Calculated properties

Within rev-vdW-DF2, interstitial Mo inside the layer in free-standing monolayer 2H-WS2 (remark: the same atoms are lower as another defect; not checked against measurements) is found to have a binding energy of the free neutral atom to the sheet (positive if bound) of 1.71 eV.